Computed values

compound  symmetry  case  measured  method  remark  result
monoclinic GaAl2Li3O6  #12  -  -  vdW-DF-cx  -  formation enthalpy -2.6 eV atom⁻¹
monoclinic GaB3N3As  #8  atomically thin sheet, 1L  -  HSE06@PBE  -  calculated band gap 1.4 eV
yttrium oxide iodide  -  F_O in a sheet, 1-in-8 replacement  -  DFT (PBEsol)  -  work function Φ 2.9 eV
monoclinic ReTaS4  #6  atomically thin sheet, 3-layer-thick film  -  HSEsol  doubtful  ionization potential 5.7 eV
MgSiO3  R3c  (11-20) surface, 9.8 Å film  -  hybrid DFT (HSE06)  -  ionization potential 7.7 eV
rutile tin(IV) oxide (110) surface  #136  10.2 Å thick  SnO2 (P42/mnm): electron affinity 4.9 eV  PBE+D3(BJ)  -  EA 6.5 eV
GeSi2  P-3m1  neutral Ge interstitial, under -1.2% of biaxial strain in the (0001) plane ({111} on the underlying cubic axes), 54-atom cell, Ge-rich  -  DFT (PBEsol)  -  defect formation energy 3.4 eV
trigonal AlGaInAs3 (11-20) surface  #156  6.2 Å thick  -  rVV10  -  EA 4.8 eV
D03-ordered triiron aluminide  -  Zn_Al, 1-in-8 replacement  -  PET-OMat-S (machine-learned potential)  -  substitution energy 1.0 eV
ScOs2  P63/mmc  (10-10) surface, 13.4 Å film  -  DFT (r2SCAN)  -  mean NN distance 2.631 Å; extent of the slab's atomic coordinates along the surface normal 11.98 Å; minimum nearest-neighbour distance 2.386 Å
monoclinic PtSnS4  #10  -  -  PBE+D3(BJ)  -  hole conductivity effective mass (directional harmonic mean) 0.485 m₀
rhombohedral TaSiC2  #160  -  -  DFT (PBEsol)  -  formation enthalpy 0.1 eV atom⁻¹
orthorhombic aluminum oxide chloride  #59  N_O, 1-in-8 replacement  -  PBE+D3(BJ)  -  total magnetic moment per cell 0.998 μ_B; maximum atom-resolved spin moment 0.460 μ_B
monoclinic MnBa2O3 (001) surface  #15  19.0 Å thick  -  HSE03  not the ground state  calculated band gap 1.7 eV
monoclinic Mo3SeS5  #8  -  -  DFT (LDA)  -  formation enthalpy -1.0 eV atom⁻¹
orthorhombic ordered Ge0.75Si0.25  #31  In_Si, 1-in-8 replacement  -  DFT (PBE)  doubtful: it includes the strain energy of another functional's geometry  substitution energy 0.7 eV
orthorhombic IrRhO4  #65  -  -  MACE-MPA-0 (machine-learned potential)  -  isotropic shear modulus μ (Hill approximation) 73.36 GPa; Hill-averaged Young's modulus 198.0 GPa; Poisson's ratio from the Hill-averaged bulk and shear moduli 0.349; aggregate compressional wave velocity VP 5.931 km/s; polycrystalline shear wave velocity 2.854 km/s; θD^el 429.1 K
trigonal MoTaS2Te2  #156  Bi_Te (next to 3 Mo), Bi doping level: 12.5%  -  PBE+D3(BJ)  -  cell length a 3.402 Å; cell length c 12.75 Å; average distance from the dopant site to its 3 nearest neighbors 2.898 Å; change in average atomic volume 0.501 %
zirconium(III) nitride  -  film, in (10-10) orientation,, roughly 8 angstroms thick  -  rev-vdW-DF2  -  calculated band gap 0.0 eV
rhombohedral tin triphosphide  #166  neutral Va_P, 32-atom simulation cell  -  LAK  doubtful: the average over energy may be far from the value at the Fermi level itself, and can even change the other way  density of states N(E) averaged over approximately EF ± 0.4 eV 0.199 states/eV per atom
cubic boron monoarsenide (110) surface  -  8.5 Å thick  -  PBEsol+D3  doubtful: it includes the strain energy of another functional's geometry  surface energy per unit area 2.0 J/m^2
zinc-blende magnesium selenide (110) surface  -  10.5 Å thick  -  PBE+D3(BJ)+SOC  -  ionization potential 6.1 eV
osbornite (titanium(III) nitride)  -  Cl_N, 1-in-16 replacement  -  DFT (PBE)  -  density of states N(E) averaged over approximately EF ± 0.4 eV 0.400 states/eV per atom
cubic OsMg2H6  #225  Sc_Mg, 1-in-16 replacement  -  DFT (PBE)  doubtful  total magnetic moment per cell 0.335 μ_B; maximum atom-resolved spin moment 0.080 μ_B